Calculated properties

When NaB2F7 [C2/c, no. 15] is calculated with DFT (PBE), the D_calc is 1.89 g/cm³, the decomposition energy (negative if stable) is 1 meV per atom and the cohesive energy is 5.07 eV per atom.
We ran r2SCAN meta-GGA on Zn3Gd [Pm-3m, no. 221] and found that its D_calc is 7.56 g/cm³, its decomposition energy (negative if stable) is 182 meV per atom, its cohesive energy is 2.30 eV per atom and its density of states at the Fermi level is 0.74 per eV per atom.
We ran r2SCAN+rVV10 on La2Ba4SiTe5 [P-3m1, no. 164] and found that its D_calc is 5.29 g/cm³, its decomposition energy (negative if stable) is 49 meV per atom and its cohesive energy is 4.71 eV per atom.
When Ga2Mn6ScGe4 [P6/mmm, no. 191] is calculated with DFT (PBE), the D_calc is 7.27 g/cm³, the cohesive energy is 3.94 eV per atom and the density of states at the Fermi level is 0.80 per eV per atom.
When BiSnNa [P6_3mc, no. 186] is calculated with r2SCAN meta-GGA, the D_calc is 5.82 g/cm³, the decomposition energy (negative if stable) is 24 meV per atom and the density of states at the Fermi level is 0.096 per eV per atom.
When AuLiI4 [P2_1/c, no. 14] is calculated with optB86b-vdW, the D_calc is 5.88 g/cm³ and the decomposition energy (negative if stable) is 11 meV per atom.
We ran r2SCAN+U on sodium hexafluoroferrate [R-3, no. 148] and found that its D_calc is 3.09 g/cm³.
We ran r2SCAN meta-GGA on LaAcNiO4 [I4mm] and found that its D_calc is 8.29 g/cm³, its decomposition energy (negative if stable) is 4 meV per atom and its cohesive energy is 6.30 eV per atom.
We ran r2SCAN+U on chromium tetrafluoride [Cc, no. 9] and found that its D_calc is 2.33 g/cm³ and its decomposition energy (negative if stable) is 44 meV per atom. Experimentally, CrF4 (amorphous) has a density of 2.89 g/cm³.
We ran r2SCAN meta-GGA on FePdPt [P4/mmm] and found that its D_calc is 13.84 g/cm³, its decomposition energy (negative if stable) is -8 meV per atom, its cohesive energy is 5.08 eV per atom and its density of states at the Fermi level is 0.44 per eV per atom.
We ran r2SCAN meta-GGA on AlZr2Ge2 [Pmmn, no. 59] and found that its D_calc is 6.37 g/cm³, its decomposition energy (negative if stable) is 50 meV per atom, its cohesive energy is 5.23 eV per atom and its density of states at the Fermi level is 0.41 per eV per atom.
We ran r2SCAN meta-GGA on LaLiAs2 [P2_1/m, no. 11] and found that its D_calc is 5.53 g/cm³, its decomposition energy (negative if stable) is -10 meV per atom, its cohesive energy is 4.03 eV per atom and its density of states at the Fermi level is 0.08 per eV per atom.